DFT results

vacuum-separated HfO2 (001) slab containing 6 cation layers and constructed from the monoclinic structure (space group P21/c), 2×1 supercell, non-passivated, 1 Ca_Hf and 1 V_O in each 53 Å² cell, dopants placed in the outermost cation layer
functional: r²SCAN+rVV10
remark: this method missed its lab check
segregation energy from the film's middle (negative if favorable): -2.742 eV per Ca